Q: What does DFT (PBEsol) give for MgAgInSeS2 (Cm)?
A: The G_Hill is 15.06 GPa, the Hill Young's modulus E_H is 41.53 GPa, the maximum zone-centre phonon frequency ω_max of the modelled cell is 353.1 cm-1, the energy relative to the composition-weighted average of MgAgInSe3 and MgAgInS3 in their Cm forms is 11.2 meV atom⁻¹, the Poisson's ratio (Voigt–Reuss–Hill average) is 0.378 and the longitudinal sound velocity v_l (polycrystalline) is 4.184 km s⁻¹.

Q: What does DFT (PBEsol) give for Ta3Mn3Co3Al2Ga (Imm2)?
A: The G_Hill is 125.0 GPa, the Hill Young's modulus E_H is 317.6 GPa, the maximum zone-centre phonon frequency ω_max of the modelled cell is 350.2 cm-1, the energy relative to the composition-weighted average of TaMnCoGa and TaMnCoAl in their F-43m forms is -0.813 meV atom⁻¹, the Poisson's ratio (Voigt–Reuss–Hill average) is 0.270 and the longitudinal sound velocity v_l (polycrystalline) is 6.003 km s⁻¹.

Q: What does PET-OMat-S (machine-learned potential) give for SrCaSiGeN2 (Pm)?
A: The G_Hill is 41.05 GPa, the Hill Young's modulus E_H is 103.8 GPa, the maximum zone-centre phonon frequency ω_max of the modelled cell is 851.3 cm-1, the Poisson's ratio (Voigt–Reuss–Hill average) is 0.264, the longitudinal sound velocity v_l (polycrystalline) is 5.531 km s⁻¹ and the speed of sound (shear waves, polycrystal) is 3.132 km s⁻¹.

Task: estimate the SevenNet-0 (machine-learned potential) result for KHTe (P1) (remark: doubtful).
Answer: G_Hill 5.70 GPa, Hill Young's modulus E_H 15.20 GPa and Poisson's ratio (Voigt–Reuss–Hill average) 0.334

Q: What does rVV10 give for Sb4S3Te3 (P2/m)?
A: The G_Hill is 18.92 GPa, the Hill Young's modulus E_H is 48.00 GPa and the Poisson's ratio (Voigt–Reuss–Hill average) is 0.268.

Q: What does SevenNet-l3i5 (machine-learned potential) give for Ag5In2Sn2 (P-1) (remark: doubtful: it relaxed to a cell whose proportions differ from the given one's by over 8%)?
A: The G_Hill is 5.13 GPa, the Hill Young's modulus E_H is 14.93 GPa, the Poisson's ratio (Voigt–Reuss–Hill average) is 0.457, the longitudinal sound velocity v_l (polycrystalline) is 2.736 km s⁻¹, the speed of sound (shear waves, polycrystal) is 0.773 km s⁻¹ and the elastic Debye temperature θ_D is 94.18 K.

Q: What does MACE-MPA-0 (machine-learned potential) give for Cd2MnNbO6 (C2) (remark: not the ground state)?
A: The G_Hill is 51.72 GPa, the Hill Young's modulus E_H is 135.0 GPa, the maximum zone-centre phonon frequency ω_max of the modelled cell is 704.7 cm-1, the Poisson's ratio (Voigt–Reuss–Hill average) is 0.305, the longitudinal sound velocity v_l (polycrystalline) is 5.421 km s⁻¹ and the speed of sound (shear waves, polycrystal) is 2.871 km s⁻¹.

Task: estimate the MACE-MPA-0 (machine-learned potential) result for BaCuCrTe3 (P21/m).
Answer: G_Hill 19.01 GPa, Hill Young's modulus E_H 48.15 GPa, Poisson's ratio (Voigt–Reuss–Hill average) 0.267, longitudinal sound velocity v_l (polycrystalline) 3.150 km s⁻¹, speed of sound (shear waves, polycrystal) 1.777 km s⁻¹ and elastic Debye temperature θ_D 191.1 K

Task: estimate the PET-OMat-S (machine-learned potential) result for BaCoSe2O8 (C2/m).
Answer: G_Hill 22.90 GPa, Hill Young's modulus E_H 58.26 GPa, maximum zone-centre phonon frequency ω_max of the modelled cell 862.7 cm-1, Poisson's ratio (Voigt–Reuss–Hill average) 0.272, longitudinal sound velocity v_l (polycrystalline) 4.187 km s⁻¹ and speed of sound (shear waves, polycrystal) 2.344 km s⁻¹

Task: estimate the PET-OMat-S (machine-learned potential) result for MgInVCl6 (P312).
Answer: G_Hill 8.22 GPa, Hill Young's modulus E_H 21.47 GPa, c11 41.45 GPa, c12 18.35 GPa, c13 11.59 GPa and c33 18.01 GPa

Q: What does PET-MAD-S 1.6+D3(BJ) (machine-learned potential) give for NaBa2O6At (Fm-3m)?
A: The G_Hill is 56.89 GPa, the Hill Young's modulus E_H is 139.7 GPa, the c11 is 171.9 GPa, the c12 is 42.39 GPa, the c44 is 52.18 GPa and the Poisson's ratio (Voigt–Reuss–Hill average) is 0.228.

Q: What does PET-MAD-S 1.6 (machine-learned potential) give for Ta4GaTe3SeS4 (R3m)?
A: The G_Hill is 19.25 GPa, the Hill Young's modulus E_H is 51.65 GPa, the maximum zone-centre phonon frequency ω_max of the modelled cell is 364.6 cm-1, the Poisson's ratio (Voigt–Reuss–Hill average) is 0.342, the longitudinal sound velocity v_l (polycrystalline) is 3.303 km s⁻¹ and the speed of sound (shear waves, polycrystal) is 1.620 km s⁻¹.

Task: estimate the PET-OMAD-S+D3(BJ) (machine-learned potential) result for SnSbSe3 (R-3).
Answer: G_Hill 15.92 GPa, Hill Young's modulus E_H 42.01 GPa, c11 66.93 GPa, c12 26.39 GPa, c13 27.40 GPa and c33 54.95 GPa

Q: What does MACE-MPA-0 (machine-learned potential) give for SmScGe (I4/mmm)?
A: The G_Hill is 38.27 GPa, the Hill Young's modulus E_H is 94.44 GPa, the c11 is 99.66 GPa, the c12 is 42.95 GPa, the c13 is 32.47 GPa and the c33 is 117.1 GPa.

Task: estimate the MACE-MPA-0 (machine-learned potential) result for Fe5Pt3Pd2 (P4/mmm).
Answer: G_Hill 80.24 GPa, Hill Young's modulus E_H 210.4 GPa, c11 346.8 GPa, c12 91.30 GPa, c13 146.8 GPa and c33 221.3 GPa

Q: What does MACE-MPA-0+D3(BJ) (machine-learned potential) give for In3AlGaSbAs4 (Cm)?
A: The G_Hill is 22.87 GPa, the Hill Young's modulus E_H is 60.69 GPa, the maximum zone-centre phonon frequency ω_max of the modelled cell is 339.0 cm-1, the energy relative to the composition-weighted average of In3Ga2SbAs4 and In3Al2SbAs4 in their Cm forms is -3.445 meV atom⁻¹, the Poisson's ratio (Voigt–Reuss–Hill average) is 0.327 and the Vickers hardness H_V from an empirical formula is 3.453 GPa.

Q: What does DFT (PBEsol) give for Ba2HgO2Br2 (C2/m)?
A: The G_Hill is 15.54 GPa, the Hill Young's modulus E_H is 41.08 GPa, the Poisson's ratio (Voigt–Reuss–Hill average) is 0.322, the longitudinal sound velocity v_l (polycrystalline) is 3.090 km s⁻¹ and the speed of sound (shear waves, polycrystal) is 1.585 km s⁻¹.

Task: estimate the SevenNet-0 (machine-learned potential) result for Sc5RuAl4 (P4/mmm).
Answer: G_Hill 21.73 GPa, Hill Young's modulus E_H 60.05 GPa, c11 109.1 GPa, c12 81.47 GPa, c13 77.47 GPa and c33 85.47 GPa

Task: estimate the PET-OMat-S (machine-learned potential) result for TaMn3Cr2 (Cmmm).
Answer: G_Hill 91.63 GPa, Hill Young's modulus E_H 234.7 GPa, maximum zone-centre phonon frequency ω_max of the modelled cell 284.4 cm-1, energy relative to the composition-weighted average of TaCr5 and TaMn5 in their Cmmm forms -24.00 meV atom⁻¹, Poisson's ratio (Voigt–Reuss–Hill average) 0.280 and longitudinal sound velocity v_l (polycrystalline) 5.454 km s⁻¹

Task: estimate the MACE-MPA-0 (machine-learned potential) result for Sc2NbVO8 (Amm2).
Answer: G_Hill 37.65 GPa, Hill Young's modulus E_H 96.90 GPa, maximum zone-centre phonon frequency ω_max of the modelled cell 891.4 cm-1, energy relative to the composition-weighted average of ScVO4 and ScNbO4 in their Cmcm forms 6.938 meV atom⁻¹, Poisson's ratio (Voigt–Reuss–Hill average) 0.287 and longitudinal sound velocity v_l (polycrystalline) 5.960 km s⁻¹

Task: estimate the PET-MAD-S 1.6+D3(BJ) (machine-learned potential) result for W2S3Se (R3m).
Answer: G_Hill 42.75 GPa, Hill Young's modulus E_H 105.1 GPa and Poisson's ratio (Voigt–Reuss–Hill average) 0.230

Q: What does MACE-MPA-0+D3(BJ) (machine-learned potential) give for Ca3SiO (Pm-3m)?
A: The G_Hill is 45.43 GPa, the Hill Young's modulus E_H is 110.8 GPa, the c11 is 121.5 GPa, the c12 is 38.22 GPa, the c44 is 48.13 GPa and the Poisson's ratio (Voigt–Reuss–Hill average) is 0.220.

Task: estimate the PET-MAD-S 1.6 (machine-learned potential) result for La3RhZn3SnGe (P-6).
Answer: G_Hill 32.66 GPa, Hill Young's modulus E_H 82.30 GPa, maximum zone-centre phonon frequency ω_max of the modelled cell 165.9 cm-1, energy relative to the composition-weighted average of La3RhZn3Sn2 and La3RhZn3Ge2 in their P-62m forms 9.336 meV atom⁻¹, Poisson's ratio (Voigt–Reuss–Hill average) 0.260 and longitudinal sound velocity v_l (polycrystalline) 3.714 km s⁻¹

Q: What does MACE-MPA-0 (machine-learned potential) give for TiMo5PtAl (Pmm2)?
A: The G_Hill is 92.74 GPa, the Hill Young's modulus E_H is 245.4 GPa, the Poisson's ratio (Voigt–Reuss–Hill average) is 0.323, the longitudinal sound velocity v_l (polycrystalline) is 5.982 km s⁻¹, the speed of sound (shear waves, polycrystal) is 3.057 km s⁻¹ and the elastic Debye temperature θ_D is 407.4 K.

Q: What does PET-OMat-S (machine-learned potential) give for V5Mn6Si (Cmmm)?
A: The G_Hill is 116.7 GPa, the Hill Young's modulus E_H is 295.2 GPa, the Poisson's ratio (Voigt–Reuss–Hill average) is 0.265, the longitudinal sound velocity v_l (polycrystalline) is 7.097 km s⁻¹, the speed of sound (shear waves, polycrystal) is 4.013 km s⁻¹ and the elastic Debye temperature θ_D is 585.4 K.

Q: What does MACE-MPA-0 (machine-learned potential) give for MgCd2SSe2 (Cmc21)?
A: The G_Hill is 15.29 GPa, the Hill Young's modulus E_H is 41.08 GPa, the Poisson's ratio (Voigt–Reuss–Hill average) is 0.343, the longitudinal sound velocity v_l (polycrystalline) is 3.829 km s⁻¹, the speed of sound (shear waves, polycrystal) is 1.871 km s⁻¹ and the elastic Debye temperature θ_D is 206.5 K.

Q: What does PET-OMat-S (machine-learned potential) give for Pd4Ni5 (I4/mmm)?
A: The G_Hill is 68.02 GPa, the Hill Young's modulus E_H is 181.1 GPa, the c11 is 291.6 GPa, the c12 is 95.34 GPa, the c13 is 150.2 GPa and the c33 is 237.2 GPa.

Task: estimate the PET-MAD-S 1.6 (machine-learned potential) result for Ti2Mo2Ru (I4/mmm).
Answer: G_Hill 82.55 GPa, Hill Young's modulus E_H 212.1 GPa, c11 321.3 GPa, c12 82.76 GPa, c13 93.59 GPa and c33 297.0 GPa

Task: estimate the PET-MAD-S 1.6 (machine-learned potential) result for MgHgS2 (Cm).
Answer: G_Hill 16.69 GPa, Hill Young's modulus E_H 45.53 GPa, Poisson's ratio (Voigt–Reuss–Hill average) 0.364, longitudinal sound velocity v_l (polycrystalline) 3.976 km s⁻¹, speed of sound (shear waves, polycrystal) 1.840 km s⁻¹ and elastic Debye temperature θ_D 212.9 K

Q: What does PET-MAD-S 1.6 (machine-learned potential) give for Zr4TaN4 (I4/m)?
A: The G_Hill is 125.9 GPa, the Hill Young's modulus E_H is 315.4 GPa, the c11 is 409.4 GPa, the c12 is 150.0 GPa, the c13 is 87.64 GPa and the c33 is 445.0 GPa.

Q: What does DFT (PBEsol) give for Na3TeH (Pm-3m)?
A: The G_Hill is 19.00 GPa, the Hill Young's modulus E_H is 45.63 GPa, the c11 is 49.26 GPa, the c12 is 13.48 GPa, the c44 is 19.79 GPa and the Poisson's ratio (Voigt–Reuss–Hill average) is 0.201.

Q: What does PET-OMAD-S (machine-learned potential) give for AgSi2Bi3 (Cc)?
A: The G_Hill is 12.07 GPa, the Hill Young's modulus E_H is 33.14 GPa, the maximum zone-centre phonon frequency ω_max of the modelled cell is 300.9 cm-1, the Poisson's ratio (Voigt–Reuss–Hill average) is 0.373, the longitudinal sound velocity v_l (polycrystalline) is 2.912 km s⁻¹ and the speed of sound (shear waves, polycrystal) is 1.312 km s⁻¹.